DFT results

Task: estimate the CAM-B3LYP result for AgCuAl2Te4 in I-4 (+3% biaxial strain in the (100) plane, other dimensions held).
Answer: calculated smallest direct gap 4.223 eV